DFT results

r2SCAN run on Y3GaCu4O8 in No. 12 finished: mixing energy relative to YCuO2 and GaCuO2 in the P63/mmc structure = 72.74 meV per atom
PBEsol run on YGaCu2O4 in No. 44 finished: mixing energy relative to YCuO2 and GaCuO2 in the P63/mmc structure = 86.36 meV per atom, hole eff. mass (directional harmonic avg.) = 3.081 m_0